DFT results

| formula | system | method | remark | free-surface segregation energy from a substitutional site in bulk RuAl (negative if bound) (solute on the RuAl fracture surface) [eV] |
|---|---|---|---|---|
| Mn substituting for Ru at the RuAl(110)/Ta-terminated WC-type TaN(0001) coincidence interface | solute coverage 1 atom per 1.51 nm², 6:10 coincidence cell, 24.7° rotation, TaN strained 1.6% and -0.5% | r2SCAN | not checked against measurements; an idealized interface, with no sites tried inside the TaN; the host has moments that may be an artifact; the conductor would break within itself first | -0.54 |